Calculated properties

[HSE06-D3(BJ)//r²SCAN+rVV10] (2×1) Si(100) with H on every dimer atom, one each, etch step (*Si)2(*SiH)GeH + H2O2(g) → (*Si)(*SiH)GeH(OH) + *Si(OH) (H2O2 breaking the Ge-Si back bond; Ge in place of the reacting Si atom), lateral cell area of 1.18 nm² (remark: not checked against measurements): E_ads of the reactant prior to reaction (more negative = stronger binding) = -0.27 eV, reaction energy from the separated reactants to the product = -3.27 eV